Computed values

## monoclinic (P21/c) HfO2 with Sc on 6.25% of the cation sites, compensating vacancies on 1.56% of the O sites and uncompensated vacancies on 1.56% of the O sites, stress-free, one quasi-random Hf30Sc2O62 cell
HSE06 results
remark: not checked against measurements
mean static dielectric constant at fixed strain: 16.9
mean optical dielectric constant: 4.37
lowest principal static dielectric constant at constant strain: 14.5
intermediate principal component of the static permittivity tensor (clamped): 17.3
maximum principal value of the clamped static dielectric tensor (constant strain): 18.8

## tetragonal (P42/nmc) ZrO2 with Lu on 18.8% of the cation sites and compensating vacancies on 4.69% of the O sites, stress-free, one quasi-random Zr26Lu6O61 cell
r2SCAN+rVV10 results
remark: not checked against measurements; nearer to cubic than to tetragonal
shortest axis of the pseudocubic unit cell: 5.112 Å
pseudocubic lattice parameter bpc, with apc ≤ bpc ≤ cpc: 5.133 Å
largest of the three pseudocubic cell lengths: 5.135 Å

## bixbyite In2O3 (Ia-3), S on O's site, net spin 0 μB at charge +6 and 1 μB at charge +5
HSE06 results
remark: it has rearranged away from the named sites; the same atoms are lower as another defect; one charge is never the lowest (negative U); an unsure charge correction
ΔQ (+6/+5): 7.24 amu^½ Å
largest single-atom relaxation between charge states +6 and +5: 1.01 Å

## single Mn atom on suspended single-layer GaS with one V_S in the top face
r2SCAN+rVV10 results
remark: not checked against measurements; a trap on the path costs more to leave; from below, a trap on the path costs more to leave; leaving the opening costs more
activation energy for passing through the sheet from above, starting from the landing site: 1.95 eV
activation energy for passing through the sheet from below, starting from the landing site: 0.87 eV

## the fcc Cu(111) / 7 atomic planes of hcp Ti(0001) / fcc Cu(111) junction, listed from the bottom up, matched at 4:3:4 surface cells, strained by up to 0.4%, each crystal's close-packed rows turned from the last one's by 30° then 30°, the two leads twinned
RPBE results
remark: the same calculation in r2SCAN missed its lab check; an idealized interface
work of adhesion between the titanium and the upper copper: 2.74 J/m2

## decomposition of surface-bound CH2OH to surface-bound CHOH and hydrogen adatom on W(110)
harmonic transition-state theory on optB88-vdW//rev-vdW-DF2 results
remark: the same calculation in rev-vdW-DF2 missed its lab check on barriers
log10(kf/s⁻¹) at 200 °C: 8.4
log10(kf/s⁻¹) at 300 °C: 9.2
log10(kf/s⁻¹) at 400 °C: 9.8
log10 of the reverse reaction rate per site in s⁻¹ at unit coverages and 300 °C: 5.6

## a-In–Ga–Zn–O with cation ratio In:Ga:Zn = 1:3:6, In atom (bonded to 6 O at 2.10 to 2.34 Å), defect-free, melt-quenched sample 1
r2SCAN results
remark: such values missed their lab check, which had only other elements; a learned potential made the glass
¹¹⁵In quadrupole coupling C_Q (eQV_zz/h): -163 MHz
EFG tensor asymmetry: 0.72

## the reaction CH2CHCCH2* → CH2CCHCH* + H* on Rh(111)
harmonic transition-state theory on RPBE//rev-vdW-DF2 results
log10(kf/s⁻¹) at 200 °C: 8.0
log10(kf/s⁻¹) at 300 °C: 8.9
log10(kf/s⁻¹) at 400 °C: 9.5
log10 of the reverse reaction rate per site in s⁻¹ at unit coverages and 300 °C: 8.2

## isolated AlN(0001) slab of 2 cation planes built from the P6_3mc wurtzite phase, 2×2 cell, with 3 × (OH⁻ added on the positive face and H⁺ added on the negative face) per 33 Å² cell, faces named by its polarization as cut
r2SCAN+rVV10 results
remark: not checked against measurements; the film left that phase as it relaxed, and what it became depends on the search; the phase may yet survive in DFT; sensitive to the arrangement of H; the k-mesh can miss a band edge
ionisation energy of the positively polarised face: 4.89 eV
E_vac − E_VBM at the negative polar surface: 4.30 eV
EA of the positively polarized surface: 1.71 eV
EA (negative polar face): 1.12 eV
calculated Eg (counting any surface states): 3.18 eV

## bare amorphous HfO2, MoCl5 adsorbed on a full inhibitor layer of butanethiol (bound by BuSH → C4H9S* + H*; 0.8 per nm²), 1.19 nm² cell, gas at 10 Pa
transition-state theory on rev-vdW-DF2//r2SCAN+rVV10 results
remark: not checked against measurements; one patch of a glass that a learned potential made; with estimated vibrations
log10(θ) at adsorption-desorption equilibrium for the intact molecule, 400 °C, reactions ignored: 0.0

## bare Co(0001) versus methylated amorphous SiO2 (a model of SiOCH), with 2.8 Si-CH3 and 1.4 OH per nm², initial uptake of bis(ethylcyclopentadienyl)ruthenium after the inhibitor (dimethylamino)trimethylsilane (100 Pa; a full layer wherever it stays), precursor at 10 Pa
transition-state theory on optB88-vdW//r2SCAN+rVV10 (no better than guessing on published processes) results
remark: r2SCAN+rVV10 missed its lab check on sticking probabilities; first steps on ideal surfaces, not a film's selectivity; one patch of a glass that a learned potential made; the slab may have a lower form; this approach missed its lab check on selectivity; uptake on Co(0001) may be too high
log10[uptake rate on Co(0001) / uptake rate on SiOCH] at 150 °C: 19.5
log10[uptake rate on Co(0001) / uptake rate on SiOCH] at 250 °C: 19.1
log10[uptake rate on Co(0001) / uptake rate on SiOCH] at 350 °C: 15.3

## hydroxylated α-Al2O3(0001) (15.3 bridging OH/nm²), band of the O-H stretch of hydrogen-bonded OH bonded to two Al (the 3rd highest in wavenumber of 3 such; one mode per cell) at the reacting site after the step O-H* + MoF6 → O-MoF5* + HF, A_cell = 1.4 nm²
rev-vdW-DF2 results
remark: the product may have lower forms
d_avg of the bonds involved in the stretching mode: 0.979 Å

## amorphous Si3N4 with 4.3 NH2 and 4.3 NH per 100 Å² of surface, reaction N-[C4H8O]* + HfI4 → N-HfI3* + [C4H8O]I* at a full inhibitor layer of butanal (bound by butanal → C4H8O*; 0.9 per nm²), slab cell with a surface area of 1.16 nm²
r2SCAN+rVV10 results
remark: an unconfirmed saddle; one patch of a glass that a learned potential made; the slab has a lower form
interatomic distance between the reacting carbon and iodine atoms at the transition state: 3.89 Å
interatomic distance between the reacting hafnium and nitrogen atoms at the transition state: 2.09 Å
interatomic distance between the reacting carbon and nitrogen atoms at the transition state: 2.86 Å
interatomic distance between the reacting hafnium and iodine atoms at the transition state: 2.93 Å

## the gas-phase reaction LaBr3 + H2O → LaBr2(OH) + HBr
ωB97M-V//PBE0-D3(BJ) results
remark: not checked against measurements
ΔH(298 K) of reaction: 38.5 kJ/mol
free energy change ΔG for the reaction at 298 K, 1 bar: 34 kJ/mol
free energy change ΔG for the reaction at 500 K, 1 bar: 30 kJ/mol
free energy change ΔG for the reaction at 700 K, 1 bar: 25 kJ/mol

## interstitial Cl in a non-crystalline In-Ga-Zn mixed oxide (In:Ga:Zn = 5:1:3 by moles of metal), at a site where it rests at charge -1 as a chloride ion, with Cl bonded to Zn at 2.49 Å, Zn at 2.72 Å, In at 2.74 Å, Fermi level at the conduction band minimum, against ½Cl2
HSE06 results
remark: a learned potential made the glass; not checked against measurements; one site in one model
E^f (q = -1): -0.14 eV

## gas-phase dissociation 2-C5F8 → CF3CF2CCCF2 + F, parent molecule: octafluoro-2-pentyne
r2SCAN-D4//ωB97X-D3(BJ) results
remark: not checked against measurements
bond dissociation energy (BDE) at 0 K: 4.61 eV

## isolated neutral Mn–Cd atom pair, lowest electronic state found, interaction energy divided by the bare nuclear Coulomb repulsion
scalar-relativistic r2SCAN results
remark: not checked against measurements
Coulomb screening function at an internuclear distance of 0.3 Å: 0.135
Coulomb screening function at an internuclear distance of 0.35 Å: 0.106
Coulomb screening function at an internuclear distance of 0.4 Å: 0.0842
Coulomb screening function at an internuclear distance of 0.45 Å: 0.0682
Coulomb screening function at an internuclear distance of 0.5 Å: 0.0560
Coulomb screening function at an internuclear distance of 0.6 Å: 0.0362

## H-covered Si(001)-2×1, with its top layer of Ge, reaction H* + H* → H2(g) (recombinative desorption) with one atom from each of two neighbouring top atoms that aren't dimerised (GeH-H and GeH-H), lateral cell area of 2.36 nm²
rev-vdW-DF2//r2SCAN+rVV10 results
remark: not checked against measurements
ΔE_rxn (separated products): -0.13 eV
E_rxn, adsorbed final state, no desorption: -0.17 eV
energy of desorption of the gaseous product: 0.04 eV

## a-InGaO (In:Ga = 1:1), O atom (bonded to 3 In; to 3 In and 1 Ga without the defect; 2.32 Å from the defect) at an O vacancy holding one H (charge +1; as H on metal; the missing O was bonded to 2 In and 2 Ga; nearest metals In at 2.2 Å, Ga at 2.4 Å, Ga at 2.4 Å, In at 2.8 Å and Ga at 3.4 Å)
r2SCAN results
remark: such values missed their lab check; a learned potential made the glass; the sign means little, as η is near 1
¹⁷O quadrupolar coupling constant C_Q: -4.70 MHz
EFG tensor asymmetry: 0.98

## Ti(OiPr)4 adsorbed on bare Ru(0001), non-dissociative adsorption, θ = 0.63 nm⁻²
r2SCAN+rVV10 results
sum of the net atomic Bader charges over the adsorbate: -0.14 e
adsorbate-induced work-function shift, Δφ: -1.70 eV

## asymmetric coincidence-site-lattice GB in bcc Mo, Σ = 75, 52.2°, (3 -4 0)/(2 -11 10), with H interstitial, MLIP stability rank 2/210 (rank 1 most stable), solute coverage 0.67 atoms/nm²
LAK + Landauer transport results
remark: the same calculation in r2SCAN missed its lab check on pure metals' clean boundaries
excess specific resistance relative to the clean boundary: 0.012 fΩ m²
areal resistance: 1.01 fΩ m²
mean electron reflectance with the (3 -4 0) grain as the incident side: 53.8 %
mean electron reflectance with the (2 -11 10) grain as the incident side: 53.1 %
area-normalised Landauer conductance, G/A: 0.5289 ×10¹⁵ S/m²

## Os (P63/mmc), free-standing 2.38 nm thick (0001) film, 11 atomic layers
r2SCAN results
separation of atomic planes 1 and 2 from the top after relaxation: 2.079 Å
separation of atomic planes 2 and 3 from the top after relaxation: 2.160 Å
separation of atomic planes 3 and 4 from the top after relaxation: 2.178 Å

## MoP (P-6m2), free-standing 1.75 nm thick (0001) film, 11 atomic layers, both faces Mo-terminated, with 5.5 H atoms/nm² adsorbed in an ordered layer on the top face, 300 K, current along [1-100]
r2SCAN results
remark: not checked against measurements
ballistic conductance per unit width for a Fermi level shift of -0.2 eV: 12.4 G₀/nm
ballistic conductance per unit width for a Fermi level shift of -0.1 eV: 11.9 G₀/nm
ballistic conductance per unit width for a Fermi level shift of +0.1 eV: 12.6 G₀/nm
ballistic conductance per unit width for a Fermi level shift of +0.2 eV: 13.5 G₀/nm

## Σ31 (7-32)[11-2] symmetric tilt grain boundary in rock-salt TiN
LAK + Landauer transport results
remark: the same calculation in r2SCAN missed its lab check on pure metals' clean boundaries
areal resistance: 1.71 fΩ m²
average reflection probability R: 68.0 %
area-normalised Landauer conductance, G/A: 0.3988 ×10¹⁵ S/m²

## amorphous WO3 with 4.1 × 10¹⁴ OH/cm² (model of W native oxide), trimethoxy(propyl)silane adsorbed, in-plane cell area 1.46 nm², pressure of the gas 10 Pa
transition-state theory on r2SCAN+rVV10 results
remark: not checked against measurements; one patch of a glass that a learned potential made
log10(θ) at adsorption-desorption equilibrium for the intact molecule, 250 °C, reactions ignored: -4.5

## carborundum (F-43m), tensile axis ∥ [110], all other σij = 0
r2SCAN results
tensile stress (true) at 1% extension: 4.78 GPa
tensile stress (true) at 2.5% extension: 11.5 GPa
tensile stress (true) at 5% extension: 21.4 GPa
tensile stress (true) at 7.5% extension: 29.9 GPa
tensile stress (true) at 10% extension: 36.9 GPa
tensile stress (true) at 12.5% extension: 42.8 GPa

## low-cristobalite SiO2(101) (single-silanol coverage: 4.9 nm⁻²), band of the O-H stretch of weakly hydrogen-bonded OH bonded to Si (2 modes per cell) at the reacting site before the step O-H* + HfCl4 → O-HfCl3* + HCl, A_cell = 1.6 nm²
PBEsol results
remark: not checked against measurements
out-of-plane IR intensity per cell: 29 km/mol

## the gas-phase silylation WO2Cl2 + SiH4 → WO2(SiH3)Cl + HCl
transition-state theory with Eckart tunneling on CCSD(T)//ωB97X-D3(BJ) results
remark: not checked against measurements; its basis overbinds saddles with such heavy atoms, so the barrier is probably too low
log10 of the high-pressure-limit rate constant (cm³ molecule⁻¹ s⁻¹) at 100 °C: -36.7
log10 of the high-pressure-limit rate constant (cm³ molecule⁻¹ s⁻¹) at 200 °C: -31.6
log10 of the high-pressure-limit rate constant (cm³ molecule⁻¹ s⁻¹) at 300 °C: -28.3
log10 of the high-pressure-limit rate constant (cm³ molecule⁻¹ s⁻¹) at 400 °C: -25.8

## fifth transition state in the aqueous cleavage of the Si-N bond of Si(NH2)2(OH)-NHSiH3 (a cluster model of silicon nitride) by HF with HCl, 3 further explicit waters, etchant at 1 mol/L, its parts already together, associative path; at this point: Si-N breaks
ωB97M-V/SMD//B3LYP-D4 results
Si-N WBO (bond to leaving group): 0.09
intrinsic atomic orbital (IAO) charge on the Si center: 1.88 e
IAO charge on the leaving N: -1.02 e

## Si2N2O/Si(001) interface with a nearby nitrogen vacancy, 2.6 Å from interface 2 in a-Si2N2O, coordinated by 3 Si
HISS results
remark: one site in one model; one charge is only metastable; the defect moves or rebonds away from this site; a lower state of another sort isn't counted; the same calculation in HSE06 missed its lab check
Fermi energy relative to the Si VBM at which charge states 0 and -1 are equally stable: 1.83 eV

## W_i in amorphous Ta2N, inserted into the largest voids, then relaxed, average over sites
r2SCAN results
remark: a learned potential made the glass
electrons lost by W at the lowest-barrier hop's transition state (Bader analysis): 0.20 e
Bader volume of W at the transition state of the easiest hop: 17.9 Å^3
magnetic moment of W at the saddle point of the lowest-barrier hop: 0.0 Bohr magnetons
distance from W to its nearest atom at the easiest hop's saddle: 2.07 Å

## a 2-atom Au cluster on bare WC(0001), ending in W, unreacted with the surface
RPBE results
remark: the same calculation in r2SCAN+rVV10 missed its lab check
energy of the heaped or upright form less the flat-lying form: 1.16 eV